Calculated properties

Formula & Space group & Functional & Calculated energy gap [eV] \\
\hline
CsHgSbS$_{3}$ & Cmc2$_{1}$ & LDA & 1.17 \\